Calculated properties

r²SCAN+rVV10 on rescaled PBEsol geometries predicts that hexagonal Co(30$\bar{3}$2) in P6$_{3}$/mmc (unreconstructed, terrace ending in a close pair of planes, vicinal to (10-11), second lowest-energy edge termination in PBEsol, whose least coordinated atom is Co with 6 neighbours) (remark: not checked against measurements) has a vacuum work function of 4.59 eV. Experiment gives Co (phase not stated) a work function of 5 eV (clean surface in vacuum).